Simulation summary

| Compound | System | Method | Remark | Result |
|---|---|---|---|---|
| B on Si's site with added H near the interface of amorphous SiO2 on amorphous InGaZnO4 (model 2) | 3.0 Å into the amorphous SiO2 from interface 1 | r2SCAN | one site in one model; includes a wider rearrangement of the stack; not checked against measurements | detachment energy of hydrogen as a free atom when the Fermi level lies at midgap of amorphous InGaZnO4 4.67 eV; binding energy with respect to atomic H (positive = exothermic binding) at EF = EC of amorphous InGaZnO4 3.91 eV |
| Si dangling bond (backed by three O) with added H near the interface of SiO2 on Si(001) (model 4) | 3.3 Å into the a-SiO2 from interface 1 | HISS | one site in one model; a lower structure may be missing; the same calculation in HSE06 missed its lab check | E_bind of H (isolated-atom reference, positive = stable against loss of the atom), same charge 0 with and without the atom 4.31 eV; Eb vs. free H atom (EF = EC of Si, positive if bound) 4.31 eV |
| oxygen-vacancy–hydrogen complex near the interface of an amorphous Al2O3 film on amorphous InGaZnO4 | 0.2 Å into the a-InGaZnO4 from interface 1 | HSE06 | one site in one model; not checked against measurements | E_bind of H (isolated-atom reference, positive = stable against loss of the atom), same charge +1 with and without the atom 3.47 eV |
| oxygen-vacancy–hydrogen complex near the interface of an amorphous HfO2 film on amorphous InGaZn4O7 | 0.6 Å into the a-InGaZn4O7 from interface 1 | HSE06 | one site in one model; a nearby site is lower; a lower state of another sort isn't counted; includes a wider rearrangement of the stack; a lower structure may be missing; the passivant doesn't stay bonded at the defect; its depth differs with its charge; not checked against measurements | E_bind of H (isolated-atom reference, positive = stable against loss of the atom), same charge +2 with and without the atom 1.45 eV; binding energy of H relative to a free H atom (positive if bound), Fermi level at the VBM of amorphous InGaZn4O7 6.38 eV; detachment energy of hydrogen as a free atom when the Fermi level lies at midgap of amorphous InGaZn4O7 5.14 eV; binding energy with respect to atomic H (positive = exothermic binding) at EF = EC of amorphous InGaZn4O7 3.90 eV |